Task: estimate the HSE06 hybrid DFT result for HfGeO4 (hafnium germanate) [I4_1/a].
Answer: theoretical bandgap energy 6.2 eV

Q: What does r2SCAN meta-GGA give for Ba3Ni2As2H4 [I4/mmm]?
A: The intermediate-to-minimum plasma frequency ratio is 12.3.

Task: estimate the r²SCAN+rVV10, from the optical spectrum result for Na4BaTe2 [R-3m].
Answer: plasma frequency ωp of the free electrons 1.54 eV

Task: estimate the HSE06 hybrid DFT result for NaAuO2 (sodium aurate) [C2/m].
Answer: theoretical bandgap energy 3.1 eV